Calculations on ZnSnO₂ (zinc tin oxide) (P4mm) with GW (G0W0@PBE) yield a computed VBM–CBM gap of 2.17 eV.